PBE+D3(BJ) predicts that trigonal Zr4SSe6Te (P3m1) (-1% biaxial strain parallel to (0001)) has a density of states within about 0.4 eV of the Fermi level of 0.193 states/eV per atom, an energy relative to the unstrained cell of 1.934 meV/atom and a mean in-plane stress, positive in tension of -1.295 GPa.

DFT-r2SCAN gives orthorhombic TaNbMo2Al12 (Pmmm) a density of states within about 0.4 eV of the Fermi level of 0.370 states/eV per atom.

DFT (LDA) predicts that hexagonal VWN2 (P-6m2) has a density of states within about 0.4 eV of the Fermi level of 0.359 states/eV per atom.

DFT-PBE predicts that hexagonal Ti6AlSiC4 (P-6m2) has a density of states within about 0.4 eV of the Fermi level of 0.326 states/eV per atom.

DFT-PBEsol gives monoclinic LaYCo4Cd4As4 (Pm) (same cell size and shape as LaYCo4Au4As4) a density of states within about 0.4 eV of the Fermi level of 0.639 states/eV per atom.

DFT-r2SCAN predicts that hexagonal WS3 (tungsten trisulfide) (P6/mmm) has a density of states within about 0.4 eV of the Fermi level of 0.479 states/eV per atom.

DFT (LDA) gives orthorhombic Ta5V3N8 (Fmm2) (shear strain of +1.12% between the [001] and [100] directions) a density of states within about 0.4 eV of the Fermi level of 0.135 states/eV per atom.

DFT (LDA) predicts that trigonal BiTaC2 (P3m1) (same cell size and shape as BiVC2) has a density of states within about 0.4 eV of the Fermi level of 0.350 states/eV per atom.

AM05 predicts that NiMoAl10 (P312) (-1.5% biaxial strain in the (0001) plane) has a density of states within about 0.4 eV of the Fermi level of 0.484 states/eV per atom, an energy relative to the unstrained cell of 4.512 meV/atom and a mean in-plane stress, positive in tension of -3.448 GPa.

DFT-PBEsol predicts that FePt3 (P4/mmm) (at 6 GPa) has a density of states within about 0.4 eV of the Fermi level of 0.886 states/eV per atom and a largest spin moment on one atom of 3.270 μB. As measured, FePt3 (Pm-3m) at ambient pressure has an ordered moment of 3.3 μB (for Fe).

PBE+D3(BJ) predicts that monoclinic TaWMo2Se8 (Cm) ([010] axis strained by +2.25%, remaining dimensions unchanged) (remark: doubtful) has a density of states within about 0.4 eV of the Fermi level of 0.269 states/eV per atom.

DFT-PBE gives hexagonal LaYCo6Sn4 (P6/mmm) (remark: doubtful) a density of states within about 0.4 eV of the Fermi level of 0.895 states/eV per atom.

DFT-r2SCAN gives cubic dititanium carbide a density of states within about 0.4 eV of the Fermi level of 0.491 states/eV per atom, a shear modulus (Hill average) of 81.46 GPa, a Young's modulus (Hill average) of 206.7 GPa, an elastic constant C11 of 205.8 GPa, an elastic constant C12 of 120.5 GPa and an elastic constant C44 of 125.4 GPa.

DFT (LDA) gives orthorhombic PdGe2 (Cmce) a density of states within about 0.4 eV of the Fermi level of 0.348 states/eV per atom.

rSCAN predicts that triclinic HfNbN2 (P-1) has a density of states within about 0.4 eV of the Fermi level of 0.230 states/eV per atom.

DFT (LDA) predicts that Mo2V2S7Se (Pm) has a density of states within about 0.4 eV of the Fermi level of 0.416 states/eV per atom, a largest spin moment on one atom of 0.000 μB and a spin polarisation near the Fermi level of -15.38 %.

DFT-PBEsol predicts that Ta5V2C6Si (R3m) (+3% biaxial strain in the (0001) plane) has a density of states within about 0.4 eV of the Fermi level of 0.482 states/eV per atom, an energy relative to the unstrained cell of 31.19 meV/atom and a mean in-plane stress, positive in tension of 14.13 GPa.

DFT-PBEsol predicts that orthorhombic In4Al2N3As3 (Pmm2) has a density of states within about 0.4 eV of the Fermi level of 0.173 states/eV per atom.

DFT-PBEsol predicts that tetragonal VNbMo2O10 (P4mm) (shear strain of +3.6% between the [001] and [100] directions) has a density of states within about 0.4 eV of the Fermi level of 0.264 states/eV per atom, a spin polarisation near the Fermi level of -4.31 % and a largest spin moment on one atom of 0.481 μB.

DFT-PBEsol predicts that ZrNi6Si6 (P6/mmm) (+0.75% uniaxial strain along [0001]) has a density of states within about 0.4 eV of the Fermi level of 0.577 states/eV per atom, an energy relative to the unstrained cell of 0.895 meV/atom and a uniaxial stress, positive in tension of 2.955 GPa.

DFT-PBEsol gives trigonal MgCo6Si4Ge2 (P3m1) (+2% biaxial strain parallel to (0001)) a density of states within about 0.4 eV of the Fermi level of 0.508 states/eV per atom, an energy relative to the unstrained cell of 11.63 meV/atom and a mean in-plane stress, positive in tension of 7.607 GPa.

optB88-vdW gives monoclinic HfZrTa3NbC6 (Cm) (+1.5% uniaxial deformation along [001]) a density of states within about 0.4 eV of the Fermi level of 0.304 states/eV per atom.

DFT-r2SCAN predicts that monoclinic Ni8GeSi3 (Pm) (-1.2% uniaxial deformation along [001]) has a density of states within about 0.4 eV of the Fermi level of 0.401 states/eV per atom.

GFN1-xTB (tight binding) gives orthorhombic WMo2VS8 (Pmm2) (+1.5% biaxial strain parallel to (001)) a density of states within about 0.4 eV of the Fermi level of 0.457 states/eV per atom, an energy relative to the unstrained cell of 2.955 meV/atom and a mean in-plane stress, positive in tension of 1.677 GPa.

DFT-PBE predicts that trigonal Nb4S3Se5 (P3m1) (-1.5% biaxial strain parallel to (0001)) (remark: doubtful: the average over energy may be far from the value at the Fermi level itself, and can even change the other way) has a density of states within about 0.4 eV of the Fermi level of 0.689 states/eV per atom.

DFT-PBEsol gives ReAl6 (Cmcm) (+2.4% uniaxial strain along [100], other dimensions held) a density of states within about 0.4 eV of the Fermi level of 0.245 states/eV per atom.

DFT-PBEsol gives L11 CoPt (R-3m) (spins ferromagnetic) a density of states within about 0.4 eV of the Fermi level of 1.123 states/eV per atom, a spin polarisation near the Fermi level of -61.40 % and a largest spin moment on one atom of 1.853 μB. When CoPt (CuAuI type, P4/mmm) is measured, the ordered moment is 1.6 μB (for Co, ordered).

revTPSS predicts that orthorhombic W6Ir5Pt (Pmm2) (P = 10 GPa) has a density of states within about 0.4 eV of the Fermi level of 0.548 states/eV per atom.

DFT-PBEsol gives CrTaC2 (R-3m) (spins ferromagnetic) a density of states within about 0.4 eV of the Fermi level of 0.564 states/eV per atom, a spin polarisation near the Fermi level of 33.30 % and a largest spin moment on one atom of 1.710 μB.

DFT-r2SCAN predicts that trigonal NbMoCSi (P3m1) (P3m1 ordering, 14% unlike pairs) has a density of states within about 0.4 eV of the Fermi level of 0.582 states/eV per atom.

revPBE predicts that TiVO4 (P-421m) has a density of states within about 0.4 eV of the Fermi level of 0.373 states/eV per atom, a spin polarisation near the Fermi level of 92.53 % and a largest spin moment on one atom of 0.925 μB.

DFT-r2SCAN gives trigonal Ti3Nb3Al2C4 (P-3m1) (-1% biaxial strain parallel to (0001)) a density of states within about 0.4 eV of the Fermi level of 0.287 states/eV per atom, an energy relative to the unstrained cell of 3.560 meV/atom and a mean in-plane stress, positive in tension of -4.296 GPa.